DFT results

hybrid DFT (HSE06) gives a defect of charge +2 consisting of holes self-trapped as a peroxide in an amorphous oxide of indium, gallium and zinc in the atomic ratio 2:1:1 (located within a few Å of an O atom contributing to the VBM, whose bonds were originally 1.84 Å to Ga and 1.87 and 1.89 Å to Zn) (remark: a learned potential made the glass; not checked against measurements, and a related check on crystals missed; a single hole may be bound too weakly; one site in one model) an effective correlation energy U of -0.35 eV.

HSE06 (relaxed in HSE06) gives the N dopant at the O site of amorphous In-Zn-O with cation ratio In:Zn = 2:1 (on O site, pre-defect bond distances to Zn/In/In = 1.90/2.05/2.08 Å) (remark: a learned potential made the glass; not checked against measurements, and a related check on crystals missed; one site in one model; includes a lasting rearrangement of the glass) an effective correlation energy U of -0.31 eV.

hybrid DFT (HSE06) gives near-interfacial V_O in an amorphous SiO<sub>2</sub>/InGaZnO<sub>4</sub> bilayer, both layers amorphous (within a-InGaZnO<sub>4</sub>, 1.2 Å beyond interface 2, first shell of 3 In) (remark: one site in one model; not converged with the cell's size; an unsure charge correction; this method missed its lab check) a U_eff = E(q+1) + E(q−1) − 2E(q) at q = -1 of -0.92 eV.

hybrid DFT (HSE06) gives a near-interface H_i at the GaN(0001)/pseudomorphic Al<sub>0.25</sub>Ga<sub>0.75</sub>N interface (2.7 Å into the GaN from interface 1, the Ga face, (0001), of GaN against Al0.25Ga0.75N, bonded to 1 Ga + 1 N at charge +1, bonded to 3 Ga at charge -1) (remark: one site in one model; this method missed its lab check) a U_eff = E(q+1) + E(q−1) − 2E(q) at q = 0 of -1.67 eV.

DFT (r2SCAN) gives an O vacancy near the interface between monoclinic HfO<sub>2</sub>(001) and amorphous SiO<sub>2</sub>, HfO<sub>2</sub> on top (within a-SiO<sub>2</sub>, 6.2 Å beyond interface 2, first shell of 2 Si) (remark: one site in one model; includes a wider rearrangement of the stack; not converged with the cell's size; the same calculation in HSE06 missed its lab check) a U_eff = E(q+1) + E(q−1) − 2E(q) at q = +1 of -0.94 eV.

HISS predicts that amorphous indium gallium zinc oxide (In:Ga:Zn = 1:2:1 in atomic ratio) with interstitial oxygen (where the defect of charge 0 is a peroxide species, first O coordinated to Ga at 1.89 Å and Zn at 2.09 Å, second to Zn at 2.03 Å and In at 2.16 Å) (remark: a learned potential made the glass; not checked against measurements, and a related check on crystals missed; a single hole may be bound too weakly; one site in one model; a lower form of another sort isn't counted) has an effective correlation energy U of -1.93 eV.

HISS gives H_i near the Al<sub>2</sub>O<sub>3</sub>/Al<sub>0.25</sub>Ga<sub>0.75</sub>N(0001) interface (4.6 Å into the Al0.25Ga0.75N from interface 1, the Ga face, (0001), of Al0.25Ga0.75N against Al2O3, bonded to 1 N at charge +1, bonded to 1 Al + 2 Ga at charge -1) (remark: one site in one model; the H stays a proton, with its electrons on the stack's own atoms; its depth differs with its charge; the same calculation in HSE06 missed its lab check) a U_eff = E(q+1) + E(q−1) − 2E(q) at q = 0 of -1.79 eV.

HSE06 (relaxed in HSE06) predicts that the +2 charge state of the peroxide created when holes self-trap in amorphous InGaZnO<sub>4</sub> with its density lowered to 5.53 g/cm³ (located within a few Å of an O atom contributing to the VBM, whose bonds were originally 1.83 Å to Ga and 1.90 and 1.91 Å to Zn) (remark: a learned potential made the glass; not checked against measurements, and a related check on crystals missed; one site in one model) has an effective correlation energy U of 0.04 eV.

HSE06 (relaxed in HSE06) gives self-trapped holes (a peroxide at charge +2) in amorphous In-Ga oxide (In:Ga = 1:5) (on atoms within a few Å of an O site at the top of the valence band, originally bonded to Ga at 1.81 Å, Ga at 1.98 Å, In at 2.07 Å) (remark: a learned potential made the glass; not checked against measurements, and a related check on crystals missed; one site in one model) an effective correlation energy U of -0.31 eV.

DFT (r2SCAN) gives O at an interstitial site in amorphous In-Ga oxide (In:Ga = 1:2 at. ratio) (at a site where it rests at charge 0 as a peroxide ion, with O bonded to Ga at 1.82 Å, and O bonded to Ga at 1.81 Å, Ga at 2.22 Å) (remark: a learned potential made the glass; not checked against measurements, and a related check on crystals missed; a single hole may be bound too weakly; one site in one model; includes a lasting rearrangement of the glass; a lower form of another sort isn't counted; the holes would rather be in the valence band) an effective correlation energy U of -0.98 eV.

DD-PBE0 predicts that N on O's site in amorphous In-Ga-Zn oxide (In:Ga:Zn = 1:3:2) (at an O site originally bonded to Ga at 1.85 Å, In at 2.06 Å, In at 2.12 Å, Zn at 2.47 Å) (remark: a learned potential made the glass; not checked against measurements, and a related check on crystals missed; a single hole may be bound too weakly; one site in one model) has an effective correlation energy U of 0.83 eV.

r2SCAN+rVV10 predicts that an O dangling bond (one Hf back-bond) near the a-HfO<sub>2</sub>/1L-MoS<sub>2</sub> interface (2.0 Å from interface 1 on the amorphous HfO<sub>2</sub> side) (remark: one site in one model; the same calculation in HSE06 missed its lab check) has a U_eff = E(q+1) + E(q−1) − 2E(q) at q = 0 of 0.30 eV.

HISS predicts that interstitial H near the interface of SiO2 on the polar faces of 4H-SiC (2.4 Å into the 4H-SiC from interface 2, the C face, (000-1), of 4H-SiC against SiO2, bonded to 1 C + 1 Si at charge +1, bonded to 1 C at charge -1) (remark: one site in one model; the same calculation in HSE06 missed its lab check) has a U_eff = E(q+1) + E(q−1) − 2E(q) at q = 0 of 1.97 eV.

HSE06 (relaxed in HSE06) predicts that an interstitial O2 molecule in amorphous In-Ga-Zn oxide (In:Ga:Zn = 4:2:3) (at a site beside a void where it rests at charge 0 as a triplet O2 molecule, with O bonded to no metal, and O bonded to no metal) (remark: a learned potential made the glass; not checked against measurements, and a related check on crystals missed; one site in one model) has an effective correlation energy U of 0.52 eV.

hybrid DFT (HSE06) predicts that interstitial O atom in the vicinity of the a-Al<sub>2</sub>O<sub>3</sub>/a-InGaZnO<sub>4</sub> interface (2.3 Å deep in the amorphous InGaZnO<sub>4</sub> measured from interface #1, number of bonds: 2 to O for charge +2 e, 2 to Ga and 1 to Zn for charge -2 e) (remark: one site in one model; includes a wider rearrangement of the stack; the defect moves or rebonds away from this site; this method missed its lab check) has a U_eff = E(q+1) + E(q−1) − 2E(q) at q = +1 of -0.28 eV.

HISS gives a silicon vacancy (V_Si) in the vicinity of the Si(001)-Si<sub>4</sub>O<sub>5</sub>N<sub>2</sub> interface (1.8 Å on the Si side of interface 2, site bonded to 4 Si atoms) (remark: one site in one model; includes a wider rearrangement of the stack; not converged with the cell's size; the same calculation in HSE06 missed its lab check) a U_eff = E(q+1) + E(q−1) − 2E(q) at q = +1 of 0.02 eV, a U_eff = E(q+1) + E(q−1) − 2E(q) at q = 0 of 1.02 eV and a U_eff = E(q+1) + E(q−1) − 2E(q) at q = -1 of 0.53 eV.

DFT (r2SCAN) gives V_N near the SiO<sub>2</sub>/Si<sub>3</sub>N<sub>4</sub> interface (within a-Si<sub>3</sub>N<sub>4</sub>, 0.3 Å beyond interface 2, first shell of 3 Si) (remark: one site in one model; the same calculation in HSE06 missed its lab check) a U_eff = E(q+1) + E(q−1) − 2E(q) at q = 0 of -1.16 eV.

DFT (r2SCAN) gives interstitial H near the interface of HfO2/SiO2 on Si(001) (0.7 Å into the Si from interface 1, the upper (001) face of Si against SiO2, bonded to 2 Si at charge +1, bonded to 1 Si at charge -1) (remark: one site in one model; the same calculation in HSE06 missed its lab check) a U_eff = E(q+1) + E(q−1) − 2E(q) at q = 0 of 0.06 eV.

HISS gives O at an interstitial site in amorphous In-Zn oxide (In:Zn = 1:3 at. ratio) (at a site where it rests at charge 0 as a peroxide ion, with O bonded to Zn at 1.98 Å, In at 2.13 Å, and O bonded to Zn at 1.95 Å, Zn at 2.16 Å, Zn at 2.19 Å) (remark: a learned potential made the glass; not checked against measurements, and a related check on crystals missed; a single hole may be bound too weakly; one site in one model) an effective correlation energy U of -0.40 eV.

hybrid DFT (HSE06) gives the N dopant at the O site of amorphous In-Ga-O with cation ratio In:Ga = 3:1 (parent site O, CN = 4: Ga (1.85 Å), In (2.17, 2.31, 2.32 Å)) (remark: a learned potential made the glass; not checked against measurements, and a related check on crystals missed; a single hole may be bound too weakly; one site in one model; includes a lasting rearrangement of the glass) an effective correlation energy U of -0.24 eV.

HSE06 (relaxed in HSE06) predicts that N on O's site in amorphous In-Ga-Zn oxide (In:Ga:Zn = 1:4:1) (at an O site originally bonded to Ga at 1.82 Å, Zn at 1.96 Å, In at 2.08 Å) (remark: a learned potential made the glass; not checked against measurements, and a related check on crystals missed; one site in one model) has an effective correlation energy U of 0.95 eV.

HISS predicts that O at an interstitial site in amorphous Ga-Zn oxide (Ga:Zn = 1:2 at. ratio) (site hosting a peroxo group at defect charge 0, one O having Ga and Zn neighbors at 1.89 and 2.03 Å respectively, its partner three Zn at 2.05, 2.23 and 2.24 Å) (remark: a learned potential made the glass; not checked against measurements, and a related check on crystals missed; a single hole may be bound too weakly; one site in one model) has an effective correlation energy U of -0.32 eV.

HSE06 (relaxed in HSE06) predicts that the O-site N dopant in amorphous InGaZnO (In/Ga/Zn = 5/1/6) (O site originally coordinated by three In atoms at 2.14, 2.20 and 2.21 Å) (remark: a learned potential made the glass; not checked against measurements, and a related check on crystals missed; one site in one model) has an effective correlation energy U of -0.62 eV.

DFT (r2SCAN) predicts that interstitial H near the interface of pseudomorphic Ge on Si(001) (2.7 Å into the Si from interface 1, bonded to 1 Ge + 1 Si at charge +1, bonded to 1 Si at charge -1) (remark: one site in one model; its depth differs with its charge; the same calculation in HSE06 missed its lab check) has a U_eff = E(q+1) + E(q−1) − 2E(q) at q = 0 of -0.39 eV.